First-principles data

SiH4 adsorbed on Si-terminated tetragonal MoSi2(112)
functional: detailed balance with unit sticking on rev-vdW-DF2
remark: this method missed its lab check on binding energies
log10(k_des/s⁻¹) at 200 °C: 11.5
log10(k_des/s⁻¹) at 300 °C: 11.7
log10(k_des/s⁻¹) at 400 °C: 11.8

surface-bound SiH₃F on silicon-terminated C54-TiSi₂(111)
functional: detailed balance with unit sticking on r2SCAN+rVV10//rev-vdW-DF2
remark: the same calculation in rev-vdW-DF2 missed its lab check on binding energies; some starts fell apart, so it may be short-lived
log10(k_des/s⁻¹) at 200 °C: 10.7
log10(k_des/s⁻¹) at 300 °C: 11.5
log10(k_des/s⁻¹) at 400 °C: 12.0

Ru(0001) with adsorbed CH₃CHCH₂
functional: detailed balance with unit sticking on r2SCAN+rVV10//rev-vdW-DF2
remark: the same calculation in rev-vdW-DF2 missed its lab check on binding energies
log10(k_des/s⁻¹) at 200 °C: -1.1
log10(k_des/s⁻¹) at 300 °C: 2.2
log10(k_des/s⁻¹) at 400 °C: 4.4

AlH2(EtCp) adsorbed on Al/Ir-terminated IrAl(110)
functional: detailed balance with unit sticking on rev-vdW-DF2
remark: this method missed its lab check on binding energies; a bond is so stretched that an adsorbate may be little more than its pieces; a pose with a barely broken bond is lower; some starts fell apart, so it may be short-lived
log10(k_des/s⁻¹) at 200 °C: -17.1
log10(k_des/s⁻¹) at 300 °C: -11.0
log10(k_des/s⁻¹) at 400 °C: -6.7

Mo((CH3)3CN)2(N(CH3)2)2 adsorbed on Mo(110)
functional: detailed balance with unit sticking on r2SCAN+rVV10//rev-vdW-DF2
remark: the same calculation in rev-vdW-DF2 missed its lab check on binding energies
log10(k_des/s⁻¹) at 200 °C: -32.9
log10(k_des/s⁻¹) at 300 °C: -23.0
log10(k_des/s⁻¹) at 400 °C: -16.1

adsorbed BH₂OC(CF₃)(CHC(CF₃)(O)) on Rh(211)
functional: detailed balance with unit sticking on optB88-vdW//rev-vdW-DF2
remark: the same calculation in rev-vdW-DF2 missed its lab check on binding energies
log10(k_des/s⁻¹) at 200 °C: -12.4
log10(k_des/s⁻¹) at 300 °C: -7.0
log10(k_des/s⁻¹) at 400 °C: -3.3

Ir(211) with adsorbed Ir(CH₂CHCH₂)(CO)₃
functional: detailed balance with unit sticking on optB88-vdW//rev-vdW-DF2
remark: the same calculation in rev-vdW-DF2 missed its lab check on binding energies; some starts fell apart, so it may be short-lived
log10(k_des/s⁻¹) at 200 °C: -20.8
log10(k_des/s⁻¹) at 300 °C: -13.7
log10(k_des/s⁻¹) at 400 °C: -8.7

SiH₃OCH₃ on Si-terminated NbSi₂(101̄2)
functional: detailed balance with unit sticking on rev-vdW-DF2
remark: this method missed its lab check on binding energies; some starts fell apart, so it may be short-lived
log10(k_des/s⁻¹) at 200 °C: 5.9
log10(k_des/s⁻¹) at 300 °C: 8.1
log10(k_des/s⁻¹) at 400 °C: 9.5

iPr-dad adsorbed on Ni-terminated δ-Ni2Si(100) (axes b < a < c), iPr-dad: 1,4-diisopropyl-1,4-diazabutadiene
functional: detailed balance with unit sticking on r2SCAN+rVV10//rev-vdW-DF2
remark: the same calculation in rev-vdW-DF2 missed its lab check on binding energies
log10(k_des/s⁻¹) at 200 °C: -12.6
log10(k_des/s⁻¹) at 300 °C: -7.0
log10(k_des/s⁻¹) at 400 °C: -3.0

SiI₄ on Si-terminated CoSi₂(111)
functional: detailed balance with unit sticking on r2SCAN+rVV10//rev-vdW-DF2
remark: the same calculation in rev-vdW-DF2 missed its lab check on binding energies
log10(k_des/s⁻¹) at 200 °C: 10.2
log10(k_des/s⁻¹) at 300 °C: 11.3
log10(k_des/s⁻¹) at 400 °C: 12.0

AlH₂I adsorbed on Al-terminated γ-TiAl(110)
functional: detailed balance with unit sticking on r2SCAN+rVV10//rev-vdW-DF2
remark: the same calculation in rev-vdW-DF2 missed its lab check on binding energies; a bond is so stretched that an adsorbate may be little more than its pieces; the slab's lower magnetic state isn't used
log10(k_des/s⁻¹) at 200 °C: -8.4
log10(k_des/s⁻¹) at 300 °C: -3.9
log10(k_des/s⁻¹) at 400 °C: -0.8

AlBr₃ on Al-terminated Al₃Ta(110)
functional: detailed balance with unit sticking on RPBE//rev-vdW-DF2
remark: the same calculation in rev-vdW-DF2 missed its lab check on binding energies
log10(k_des/s⁻¹) at 200 °C: 1.9
log10(k_des/s⁻¹) at 300 °C: 4.4
log10(k_des/s⁻¹) at 400 °C: 6.2

Al(N(CH3)2)I2 adsorbed on Al-terminated θ-CuAl2(001)
functional: detailed balance with unit sticking on rev-vdW-DF2
remark: this method missed its lab check on binding energies
log10(k_des/s⁻¹) at 200 °C: -6.2
log10(k_des/s⁻¹) at 300 °C: -1.9
log10(k_des/s⁻¹) at 400 °C: 1.1

CH3N(CH3)CH2CH2NCH2 adsorbed on Ni/Si-terminated NiSi(111)
functional: detailed balance with unit sticking on rev-vdW-DF2
remark: this method missed its lab check on binding energies
log10(k_des/s⁻¹) at 200 °C: -8.1
log10(k_des/s⁻¹) at 300 °C: -3.2
log10(k_des/s⁻¹) at 400 °C: 0.3

SiCl2 adsorbed on Si-terminated ZrSi2(021) (axes c < a < b)
functional: detailed balance with unit sticking on optB88-vdW//rev-vdW-DF2
remark: the same calculation in rev-vdW-DF2 missed its lab check on binding energies
log10(k_des/s⁻¹) at 200 °C: -6.4
log10(k_des/s⁻¹) at 300 °C: -2.4
log10(k_des/s⁻¹) at 400 °C: 0.4

CH₃CCH adsorbed on Si-terminated PtSi(011) (axes b < a < c)
functional: detailed balance with unit sticking on r2SCAN+rVV10//rev-vdW-DF2
remark: the same calculation in rev-vdW-DF2 missed its lab check on binding energies
log10(k_des/s⁻¹) at 200 °C: -9.0
log10(k_des/s⁻¹) at 300 °C: -4.5
log10(k_des/s⁻¹) at 400 °C: -1.3